Simulation summary

Formula; Symmetry; Theory; Remark; Result
Hf2TeSe3; P-3m1, No. 164; r2SCAN+rVV10; -; "crystal density 7.43 g/cm^3; E_hull (compound itself excluded from the hull) 11 meV per atom; energy of cohesion 5.39 eV atom⁻¹"
MgHfZr2N4; P42/mmc, No. 131; r²SCAN; -; B_0 249 GPa
Zr36Cd18N19; P3m1, No. 156; GGA-PBEsol; -; "rigidity modulus 71 GPa; modulus of elasticity in tension 182 GPa"
AlCr2VO6; R3, No. 146; r²SCAN; -; net magnetic moment μ 0.20 μB/atom
AuZnAl (331) surface; F-43m, No. 216; r²SCAN; -; surface formation energy 1.08 J m⁻²
Be5Sb2Te4 (101) surface; I-4m2, No. 119; r2SCAN+rVV10; may be polar; surface formation energy 0.65 J m⁻²
NbV7F16; Immm; r2SCAN+U; -; E_form -2.90 eV atom⁻¹
Tl8Mo3O20(SeO4); P1, No. 1; HSE; -; calculated minimum direct band gap 1.61 eV